Simulation summary

HfTiN2 (space group P4/mmm) was studied in DFT (PBE), where its density of states within about 0.2 eV of the Fermi level equals 0.405 states/eV per atom and its mean Fermi velocity equals 7.400 10⁵ m/s.
A two-dimensional (2D) nanosheet of WSSe (space group R3m) (1-layer slab) was studied in HSE06@PBE (remark: doubtful), where its electron affinity equals 3.64 eV.
Within MACE-MPA-0 (machine-learned potential), CsCl-type AuZn is found to have an energy of formation of -0.21 eV/atom. When it is measured, the formation enthalpy is -46.1 kJ/mol, or -0.239 eV/atom (298 K).
Within DFT (PBEsol), Ti4HgPbC2 (space group P-6m2) is found to have a volume of 14.8 Å³/atom.